First-principles data

a (010)-oriented CoFe3 surface [Cmmm, no. 65] (6.0-Å-thick slab) was studied in GGA-PBEsol, where its work function equals 4.12 eV. a (110)-oriented fcc calcium surface [Fm-3m, no. 225] (5.8-Å-thick slab) was studied in PBE+D3(BJ), where its work function equals 2.82 eV. In experiments on Ca (Fm-3m), the work function is 2.87 eV (photoelectric). a (110)-oriented Bi2Ca surface [Cmcm, no. 63] (9.1-Å-thick slab) was studied in LDA, where its work function equals 3.00 eV. Within GGA-PBEsol, the (110) surface of RuCoZnGe [F-43m] (6.2 Å film) is found to have a work function of 4.83 eV.